Simulation summary

We ran HSE06 on interstitial-type O defect near the boundary of non-crystalline HfO2 on non-crystalline In3GaZn2O8 (0.3 Å deep in amorphous In3GaZn2O8 measured from interface 2, 0 state with 1 Hf, 1 In and 1 O neighbours, -2 state with 2 Hf and 1 In neighbours) (remark: one site in one model; shallow levels aren't counted; its depth differs with its charge) and found that its stable charge state at the VBM of amorphous In3GaZn2O8 is 0.00 e and its q at EF = E_CBM of amorphous In3GaZn2O8 is -2 e.
We ran HISS on V_O + N near the interface of a-Al2O3 on a-In3GaZn2O8 (d_int = 6.7 Å (in a-In3GaZn2O8, from interface #2)) (remark: one site in one model; shallow levels aren't counted; includes a wider rearrangement of the stack; a more oxidized form may be more stable; its depth differs with its charge) and found that its stable charge state at the VBM of amorphous In3GaZn2O8 is 5 e.